{"compound": "amorphous GaZnO_x (Ga/Zn = 1/1)", "system": "hydroxyl's O at an O vacancy holding two H (charge +2)", "method": "r2SCAN", "remark": "such values missed their lab check; a learned potential made the glass; some sites include a lasting rearrangement of the glass", "size of the quadrupole coupling C_Q of ¹⁷O (mean over 8 sites) [MHz]": 6.42, "size of the quadrupole coupling C_Q of ¹⁷O (lowest of 8 sites) [MHz]": 4.73, "size of the quadrupole coupling C_Q of ¹⁷O (highest of 8 sites) [MHz]": 7.52, "scatter (1σ) of the size of the quadrupole coupling C_Q of ¹⁷O (over 8 sites) [MHz]": 1.01, "size of the quadrupole coupling C_Q of ¹⁷O (mean over the 3 sites where it's bonded to 2 Ga) [MHz]": 7.35, "size of the quadrupole coupling C_Q of ¹⁷O (mean over the 3 sites where it's bonded to 3 Zn) [MHz]": 5.39}
{"compound": "amorphous InZnO_x (In/Zn = 1/1)", "system": "hydroxyl's O at interstitial H (charge -1; with two electrons trapped on metals)", "method": "r2SCAN", "remark": "such values missed their lab check; a learned potential made the glass; most sites may ionize in a larger cell; some sites aren't minima in HSE06; most sites include a lasting rearrangement of the glass; most sites are probably less stable than at charge +1", "size of the quadrupole coupling C_Q of ¹⁷O (mean over the 7 sites where it's bonded to 3 In) [MHz]": 5.36, "size of the quadrupole coupling C_Q of ¹⁷O (mean over the 3 sites where it's bonded to 1 In and 2 Zn) [MHz]": 5.41, "size of the quadrupole coupling C_Q of ¹⁷O (mean over the 4 sites where it's bonded to 3 Zn) [MHz]": 4.97}
{"compound": "amorphous multicomponent oxide with In, Ga and Zn cations in a mole ratio of 1:4:1", "system": "O atom (of those within 4 Å) whose 1s level changes most at an O vacancy holding one H (charge +1)", "method": "HSE06 on r2SCAN geometries", "remark": "such values missed their lab check; a learned potential made the glass; some sites include a lasting rearrangement of the glass", "size of the quadrupole coupling C_Q of ¹⁷O (mean over 24 sites) [MHz]": 5.03, "size of the quadrupole coupling C_Q of ¹⁷O (lowest of 24 sites) [MHz]": 2.48, "size of the quadrupole coupling C_Q of ¹⁷O (highest of 24 sites) [MHz]": 6.86, "scatter (1σ) of the size of the quadrupole coupling C_Q of ¹⁷O (over 24 sites) [MHz]": 1.22, "size of the quadrupole coupling C_Q of ¹⁷O (mean over the 3 sites where it's bonded to 2 Ga and 1 Zn) [MHz]": 5.03, "size of the quadrupole coupling C_Q of ¹⁷O (mean over the 9 sites where it's bonded to 3 Ga) [MHz]": 5.90}
{"compound": "amorphous In-Ga-Zn oxide (In:Ga:Zn = 2:1:2)", "system": "O atom (of those within 4 Å) whose 1s level changes most at an O vacancy holding one H (charge -1; with two electrons trapped on metals)", "method": "HSE06 on r2SCAN geometries", "remark": "such values missed their lab check; a learned potential made the glass; most sites may ionize in a larger cell; some sites aren't minima in HSE06; some sites include a lasting rearrangement of the glass; most sites are probably less stable than at charge +1", "size of the quadrupole coupling C_Q of ¹⁷O (mean over 25 sites) [MHz]": 3.65, "size of the quadrupole coupling C_Q of ¹⁷O (lowest of 25 sites) [MHz]": 1.54, "size of the quadrupole coupling C_Q of ¹⁷O (highest of 25 sites) [MHz]": 6.51, "scatter (1σ) of the size of the quadrupole coupling C_Q of ¹⁷O (over 25 sites) [MHz]": 1.22, "size of the quadrupole coupling C_Q of ¹⁷O (mean over the 3 sites where it's bonded to 3 In and 1 Zn) [MHz]": 2.18, "size of the quadrupole coupling C_Q of ¹⁷O (mean over the 3 sites where it's bonded to 1 In, 1 Ga and 1 Zn) [MHz]": 4.65}